Simulation summary

MgZnO2 [R3m], +1.5% biaxial strain in the (0001) plane | DFT-PBEsol | cell volume per atom: 12.0 Å³/atom